First-principles data

- Br1 O1 Se1 U1 (R3m): r2SCAN+rVV10 N_V (300 K) 3e+20 cm^-3, valence-band separation E_v1 − E_v2 within the VBM spin channel 0.23 eV, ΔE to VB top of opposite spin 0.16 eV
- Nb1 W2 (Fmmm): DFT (r2SCAN) Nb 4d projected DOS at the Fermi level (states/eV per Nb atom) 0.39, W 5d projected DOS at the Fermi level (states/eV per W atom) 0.32